DFT results

According to WC, Cu2Sb (P4/nmm) has a density of states within about 0.2 eV of the Fermi level of 0.320 states/eV per atom.